| crystal | symmetry | case | theory | remark | result |
|---|---|---|---|---|---|
| encounter complex of Co(CO)2(NO) and HI en route to the oxidative-addition product CoHI(CO)2(NO) in the gas phase | - | spin multiplicity 1 | ωB97M-V//ωB97X-D3(BJ) | not checked against measurements; spin-contaminated | relative enthalpy at 298 K (vs. separated reactants) -44.0 kJ/mol |
| CH3 loss from Si(CH3)3(OC(CH3)(CHC(CH3)(O)))* to give Si(CH3)2(OC(CH3)(CHC(CH3)(O)))* and CH3* on Ru(0001) | - | - | optB88-vdW//rev-vdW-DF2 | not checked against measurements | ΔE_rxn (species adsorbed separately) -0.44 eV |
| cobalt (Co) | P6_3/mmc | decohesion at a (0001) layer of rhenium atoms substituting for cobalt, 1 Re per 4 primitive in-plane unit cells (planar density 4.78 × 10¹⁴ cm⁻²), electrically neutral cell, fracture plane between layers initially 1.98 Å apart | PBEsol | - | max. atomic magnetic moment (rigid opening displacement δ = 2.2 Å) 1.77 μ_B; largest local moment μ_max in the unrelaxed, widely separated halves 1.76 μ_B |
| gas-phase reaction MoCl4(thf)2 → MoCl3(thf)2 + Cl | - | thf: tetrahydrofuran | ωB97M(2)//PBE0-D3(BJ) | - | reaction enthalpy for bond cleavage at 298 K 291.8 kJ/mol |
| elementary step SiI* → I* + Si* on C54-TiSi2(111) with Si termination | - | - | optB88-vdW//rev-vdW-DF2 | the same calculation in rev-vdW-DF2 missed its lab check; the saddle is mainly another motion than the bond's breaking | ETS − EIS, with the adsorbed reactant as initial state 0.37 eV |
| 4H-SiC | P63mc | interstitial Sn, in the lowest form on its migration path | PBEsol | a rival form or path lies close; not checked against measurements | minimum eigenvalue of the elastic dipole tensor P(q = +2), electron chemical potential at the VBM (positive for a defect that expands the host) 25.3 eV; middle principal elastic dipole moment at charge +2, Fermi level at VBM (sign convention: positive expands the crystal) 29.9 eV; maximum principal elastic dipole, charge +2, EF − E_VBM = 0 (positive for expansion) 31.5 eV |
| PdTlY | P-62m | r2SCAN-optimized geometry | LAK | - | areal ballistic conductance for transport normal to the (0001) plane 0.539 ×10¹⁵ S/m²; areal ballistic conductance for transport normal to the (10-10) plane 0.238 ×10¹⁵ S/m²; areal ballistic conductance for transport normal to the (11-20) plane 0.239 ×10¹⁵ S/m²; areal ballistic conductance for transport normal to the (10-11) plane 0.514 ×10¹⁵ S/m² |
| m-hafnium oxide | - | W dopant on a Hf site, lowest-energy configuration for each charge state | r2SCAN | not checked against measurements | ΔV_rel (q = +2, EF = EV) -5.7 Å^3; Ω_rel for q = +2 with EF at the conduction-band minimum -3.9 Å^3; strain derivative of the defect formation energy, dE_f/dε, for biaxial tension in the (001) plane, q = +2, EF at the VBM 139 meV/%; linear coefficient of E_f(ε) for uniaxial stress in the [100] direction, ε > 0 in tension, charge state +2, εF at the VBM 104 meV/% |